Computed values

alpha-aluminum oxide, Sc replacing Al, charge -1, spin 1/2, about C1 symmetry, nucleus: Al with 6 O at 1.84 to 2.00 Å, 2.84 Å from the atom with the most spin, mean of 2 alike / HSE06 / aluminum-27 nuclear quadrupole coupling eQV_zz/h: 2.38 MHz / quadrupolar asymmetry parameter ηQ: 0.63 / local spin population from Voronoi analysis: 0.003 electrons / s-orbital spin population in the atom's PAW sphere: 0.001 electrons / d-projected spin magnetization within the atom's PAW sphere: 0.001 electrons
wurtzite aluminum nitride (P63mc), complex of Hf replacing Al and Mg replacing Al, charge +1, spin 1/2, about Cs symmetry, nucleus: Al with 4 N at 1.87 to 1.91 Å, 1.91 Å from the atom with the most spin / HSE06 / aluminum-27 nuclear quadrupole coupling eQV_zz/h: 5.63 MHz / quadrupolar asymmetry parameter ηQ: 0.34 / local spin population from Voronoi analysis: -0.004 electrons / s-orbital spin population in the atom's PAW sphere: -0.003 electrons / Np↑ − Np↓ in the atom's PAW sphere: -0.005 electrons / d-projected spin magnetization within the atom's PAW sphere: 0.004 electrons
hexagonal germania, complex of Al replacing Ge and a missing O atom, charge 0, spin 1/2, about C1 symmetry, nucleus: Al with 4 O at 1.69 to 1.97 Å, part of the defect, 4.35 Å from the atom with the most spin / PBEsol on HSE06 geometries / aluminum-27 nuclear quadrupole coupling eQV_zz/h: 16.6 MHz / local spin population from Voronoi analysis: 0.002 electrons